Task: estimate the GGA-PBEsol result for PbSb2O6-type strontium metaantimonate (-3% axial strain along [0001] at fixed cross-section).
Answer: electron band mass 0.40 m_e

Task: estimate the GGA-PBE result for Rh2O3(II)-type diindium trioxide.
Answer: electron band mass 0.12 m_e
In experiments on In2O3 (cubic, Ia-3), the electron mass is 0.3 m_e.

Task: estimate the GGA-PBE result for triclinic AlInAg<sub>2</sub>O<sub>4</sub> [P-1] (ordered, space group P-1).
Answer: electron band mass 0.35 m_e

Task: estimate the GGA-PBEsol result for WS3 [P4/ncc].
Answer: electron band mass 0.39 m_e

Q: What does PBE+U+D3 give for Cu2InAlO4 [C2/m] (-1% biaxial strain in the (010) plane)?
A: The electron band mass is 0.47 m_e.

Task: estimate the GGA-PBEsol result for trigonal Cd<sub>4</sub>Mg<sub>2</sub>Se<sub>3</sub>Te<sub>3</sub> [P3m1].
Answer: electron band mass 0.09 m_e

Q: What does GLLB-SC give for CdHgS2 [Cm] (+0.5% uniaxial strain along [100])?
A: The electron band mass is 0.10 m_e.

Q: What does LDA give for anatase hafnium(IV) oxide [I4<sub>1</sub>/amd]?
A: The electron band mass is 0.58 m_e.

Q: What does r2SCAN+D3(BJ) give for trigonal PtHf<sub>4</sub>S<sub>2</sub>Se<sub>8</sub> [P3m1]?
A: The electron band mass is 0.52 m_e.

Q: What does PBE+D3(BJ) give for boehmite (HAlO<sub>2</sub>) [Cmc2<sub>1</sub>]?
A: The electron band mass is 0.43 m_e.

Task: estimate the GGA-PBEsol result for tetragonal ZnCdC<sub>4</sub>N<sub>4</sub>S<sub>4</sub> [I-4] (uniaxial [001] strain of -1.2%) (remark: doubtful).
Answer: electron band mass 2.53 m_e

Task: estimate the PBEsol+D3(BJ) result for chalcopyrite CdSiAs2 [I-42d].
Answer: electron band mass 0.05 m_e

Q: What does r2SCAN+D3(BJ)-ATM give for WMoO4 [P-6m2]?
A: The electron band mass is 0.63 m_e.

Q: What does GGA-PBE give for tetragonal Hf<sub>2</sub>BiKO<sub>6</sub> [P4/mmm]?
A: The electron band mass is 0.45 m_e.

Q: What does r²SCAN give for orthorhombic Zn<sub>3</sub>Te<sub>2</sub>S [Cmc2<sub>1</sub>]?
A: The electron band mass is 0.14 m_e.

Q: What does GGA-PBEsol give for monoclinic Al<sub>3</sub>ScO<sub>6</sub> [Cm] (remark: doubtful)?
A: The electron band mass is 1.61 m_e.